Au₂CaPd₄Y (P4/mmm, No. 123) | DFT (r2SCAN) | mean atomic volume: 17.7 A^3/atom
Bi₂Cd₂Rb (I4/mmm, No. 139) | r2SCAN+rVV10 | magnetic moment: 0.00 μB per atom
AlSb | r2SCAN+rVV10 | mass per unit volume: 4.23 g/cm³ | energy relative to competing phases: -238 meV atom⁻¹ | cohesive energy (E_coh): 3.51 eV/atom [experiment: density 4.29 g/cm³ (zincblende, 300 K), cohesive energy 652 kJ/mol (heats of formation)]
Ga₃Mn₂Th (P6/mmm, No. 191) | DFT (r2SCAN) | r.m.s. velocity on the Fermi surface: 4.99 10⁵ m/s | majority-spin plasma frequency squared minus minority-spin plasma frequency squared: 2.9 eV²
GePtS₃ (Pmma, No. 51) | a calculation of effective masses (r2SCAN on HSE06+D3's structure, without spin-orbit coupling) | splitting between the spin-up and spin-down valence band maxima: 0.00 eV
AlO(OH) (Pmn21) | hybrid DFT (HSE06) | magnetic moment: 0.00 μB per atom
IrNaO₃ (Pmma, No. 51), spin-restricted | DFT (r2SCAN) | mean atomic volume: 12.0 A^3/atom
CSbTi₂ (P6₃/mmc, No. 194), wavelength: 800, thickness: 10 | DFT-PBEsol | lowest plasma energy ħω_p over all polarisations: 3.54 eV | second-largest principal plasma energy ħω_p as a fraction of the largest: 1 | reflectance at 800 nm: 57 % | plasmonic quality factor −ε_1/ε_2 at 800 nm: 0.03 | color coordinate L*: 76 | redness (a*): 5